Computed values

V-doped SiGe (F-43m, 6.25% of Ge sites substituted, 1.5×10²¹ cm⁻³), chemically ordered alloy, periodic neutral impurities, r2SCAN lattice of the undoped host, spin-orbit coupling neglected
functional: HSE06 on r²SCAN geometries
remark: not checked against measurements; its carriers are neither clearly free nor bound
host-core-aligned shift of the conduction band minimum (CBM) with doping: 0.034 eV
Bloch spectral weight of the CB edge: 53 %
vanadium character of the conduction band edge: 23 %

β-Si₃N₄(10-10) with NH₂ and NH coverages of 4.5 and 4.5 nm⁻², band of the Si-N stretch of NH2 bonded to Si (3 modes per cell), cell area 1.3 nm²
functional: rev-vdW-DF2
remark: not checked against measurements
absolute IR intensity A per cell (E-field perpendicular to the surface): 190 km/mol

zircon-type HfSiO₄, Al_{Si}–P_{Si}, charge +1, spin 1/2, about Cs symmetry, nucleus: Si with 4 O at 1.63 Å, 3.31 Å from the atom with the most spin
functional: DFT-HSE06
remark: the isotropic part lacks core polarization
A_iso(²⁹Si): 1.53 MHz
anisotropic ²⁹Si hyperfine constant b (A∥ = a + 2b): -0.32 MHz

reaction SiH3N(CH3)2* → N(CH3)2* + SiH3* on Ru/Si-terminated CsCl-type RuSi(110) precovered with 2.1 tmm per nm², 0.97 nm² cell, tmm: trimethylenemethane
functional: harmonic transition-state theory on r²SCAN+rVV10//rev-vdW-DF2
remark: the same calculation in rev-vdW-DF2 missed its lab check on clean surfaces' barriers; an adsorbed state may be short-lived; it may split as it lands; the layer rearranges into a higher form than its reference, and a lower one may exist; only an estimate, as no saddle converged; may be too fast, as any rise to the separated fragments isn't counted
log10 of the forward rate coefficient in s⁻¹ at 200 °C: -6.4
log10 of the forward rate coefficient in s⁻¹ at 300 °C: -3.1
log10 of the forward rate coefficient in s⁻¹ at 400 °C: -0.8

amorphous HfO₂ surface with 6.7 OH groups per nm², band of the O-H stretch of OH bonded to two Hf (the higher in wavenumber of 2 such; one mode per cell) at the reacting site after the step O-HfCl3* + H2O → O-HfCl2(OH)* + HCl (earlier: HfCl4 binds at O-H and loses Cl as HCl), cell area 1.2 nm²
functional: DFT-PBEsol
remark: not checked against measurements; one small patch, and a learned potential made the glass; the product may have lower forms
absolute IR intensity A per cell (E-field perpendicular to the surface): 3.2 km/mol

aqueous conversion of [WCl(OH)4(H2O)]⁻ (octahedral, triplet) to [WOCl(OH)2(H2O)]⁻ (trigonal bipyramidal, singlet), balanced with H2O(l)
functional: ωB97M-V/SMD//B3LYP-D4 with no outer waters
remark: not checked against measurements
change in standard Gibbs free energy at 25 °C: 37.9 kJ/mol

hexagonal Hf in P6₃/mmc, no. 194, F interstitial migration, fastest diffusion direction, nearly isotropic, p(HF) = p(H₂) = 1 bar, assuming a dilute solution and no compound formation
functional: r²SCAN + harmonic transition-state theory
remark: not checked against measurements; beyond the dilute limit, so only a formal value
base-10 logarithm of the permeability in atoms per meter per second at 100 °C: 13.4
base-10 logarithm of the permeability in atoms per meter per second at 400 °C: 15.4
base-10 logarithm of the permeability in atoms per meter per second at 800 °C: 16.4

SiH₂CH₃ adsorbed on Cl-precovered (9.1 nm⁻²) Si-terminated NbSi₂(10-12), surface cell area 1.53 nm²
functional: r²SCAN+rVV10//rev-vdW-DF2
remark: the same calculation in rev-vdW-DF2 missed its lab check on clean surfaces; the surface itself rearranges; the layer rearranges into a higher form than its reference, and a lower one may exist; the layer has a lower arrangement that the search missed; the search may have missed a lower arrangement of the layer; may include a further rebuilding of the surface
E_f [CH₄(g)/SiH₄(g)/H₂(g) reference]: 0.34 eV
ΔE_ads relative to the clean surface (positive = weaker adsorption): 1.22 eV